| compound | system | method | remark | ²H quadrupole coupling constant C_Q [MHz] | quadrupolar asymmetry |
|---|---|---|---|---|---|
| amorphous InGaZnO4 of low density (5.24 g/cm³) | H atom (of a hydroxyl; nearest O at 0.972 and 2.15 Å; its O has In at 2.22 Å (which has 5 O), In at 2.23 Å (6 O), In at 2.41 Å (3 O)) at interstitial H (charge -1; as a hydroxyl; nearest metals In at 2.5 Å, In at 2.7 Å, Zn at 2.8 Å, In at 2.8 Å and In at 3.1 Å) | r2SCAN | such values missed their lab check, which had only other elements; a learned potential made the glass; metals trap two of the electrons, and in HSE06 such forms are almost never as stable as charge +1; includes a lasting rearrangement of the glass | 0.282 | 0.04 |